Computed values

| Formula | Space group | Functional | Remark | Result |
|---|---|---|---|---|
| CaHfIr2Al | #119 | GGA-PBEsol | - | bulk modulus 131 GPa |
| Cu2ZnTiS2Se2 | #42 | GGA-PBEsol | without LO-TO splitting | highest zone-center phonon frequency 401 cm-1 |
| HfMnCoGe | #216 | r²SCAN | - | theoretical band gap 0.32 eV |
| RhNiP | F-43m | PET-OMat-S (machine-learned potential) | - | volume 13.1 Å³/atom |